First-principles data

When unstrained KTaO3 (cubic perovskite, Pm-3m) is measured, the band gap is 3.65 eV (77 K, second of two analyses of same data, Faraday effect). GW (G0W0 from PBE) predicts that KTaO3 (Pm-3m) (+1% biaxial strain in the (001) plane) has a computed band gap of 3.29 eV.

rSCAN gives Al (Fm-3m, #225) (pressure: 3 GPa) a density of states within about 0.2 eV of the Fermi level of 0.347 states/eV per atom and a mean Fermi velocity of 15.31 10⁵ m/s.

MACE-MPA-0 (machine-learned potential) predicts that CdNi3P (Pm-3m, #221) has a formation energy of -0.12 eV per atom.

PET-OMAD-S (machine-learned potential) predicts that MoN4Zr3 (P-6m2, #187) has a bulk modulus of 255 GPa.

DFT (r2SCAN) predicts that omega-phase Zr has a lowest optical phonon at the zone centre (negative if imaginary) of 87.89 cm⁻¹.

DFT (PBEsol) gives AlMoRu2 (P4/mmm, #123) a formation energy of -0.26 eV per atom.

In experiments on B (amorphous), the smallest direct gap is 2.08 eV (298 K, onset of direct absorption, tentative assignment, 0.37 um film, optical absorption). HSE06@PBE gives alpha-B (R-3m, #166) (-0.8% isotropic strain within the (10-10) plane) a computed smallest direct gap of 2.278 eV.

PW91 gives TaTiNbN3 (I4mm) (remark: doubtful: it includes the strain energy of another functional's geometry) a formation energy of -1.20 eV per atom.

DFT (PBEsol) gives famatinite Cu3S4Sb (I-42m, #121) (pressure: 4 GPa) a change in volume of -4.316 %.

Experiment gives K (Im-3m) a plasma energy of 3.72 eV (bcc, optical). PBE+D3(BJ) gives K (Im-3m, #229) a density of states within about 0.2 eV of the Fermi level of 0.726 states/eV per atom, a mean Fermi velocity of 8.380 10⁵ m/s, a Drude plasma energy (mean over directions) of 4.286 eV and a resistivity times mean free path, ρλ (mean over directions) of 21.27 10⁻¹⁶ Ω m².

DFT (PBEsol) gives rock-salt ScSe (Fm-3m) a density of states within about 0.2 eV of the Fermi level of 0.581 states/eV per atom, a mean Fermi velocity of 6.827 10⁵ m/s, a shear modulus (Hill average) of 44.12 GPa, a Young's modulus (Hill average) of 114.0 GPa, an elastic constant C11 of 222.6 GPa and an elastic constant C12 of 26.11 GPa.

DFT (PBE) gives cubic diamond (C) (-0.8% strain applied along the [001] axis) an energy relative to the unstrained cell of 1.181 meV/atom and a uniaxial stress, positive in tension of -8.287 GPa.